When CaH$_{2}$O$_{2}$ in No. 164 ((0001) biaxial strain, ε = +3%) is calculated with HSE06, the calculated bandgap energy is 5.7 eV. Experiment gives Al0.25Ga0.75N (alloy) an optical gap of 4.2 eV (film, nanostructure, 10 K, approximate absorption edge, waveguide layer in GaN quantum dot heterostructure, photoluminescence excitation). When Ga$_{3}$AlN$_{4}$ in No. 156 ((0001) biaxial strain, ε = -0.5%) is calculated with HSE06@PBE, the calculated bandgap energy is 3.9 eV. We ran PBE+D3(BJ) on In3GaAl2Sb6 in P3m1 (-1.5% biaxial strain in the (11-20) plane, other dimensions held) and found that its calculated bandgap energy is 0.0 eV. Experimentally, Ta2O5 (phase not stated) has a band gap of 4.2 eV (300 K). When Ta$_{2}$O$_{5}$ in No. 12 is calculated with HSE06@PBE, the calculated bandgap energy is 4.0 eV. When SrBaHf2O6 in P4/mmm is calculated with PBE0@PBE, the calculated bandgap energy is 6.1 eV. When MnFePd$_{3}$Ni$_{3}$ in No. 47 is calculated with PBEsol, the calculated bandgap energy is 0.0 eV. We ran PBE on TiPtAl2 in Fm-3m and found that its calculated bandgap energy is 0.0 eV. We ran PBEsol on Hf$_{3}$ZrCN$_{3}$ in No. 25 and found that its calculated bandgap energy is 0.0 eV.